formula, symmetry, system, functional, remark, result
SrScAgSeTe2, "Cmcm, orthorhombic", "(010) slab, t_film = 14.1 Å", HSE, -, electron affinity χ 2.11 eV
ordered In0.75Al0.25N, "R-3m, rhombohedral", "(11-20) slab, t_film = 8.0 Å", vdW-DF3-opt1, doubtful: it includes the strain energy of another functional's geometry, surface energy σ 1.79 J/m^2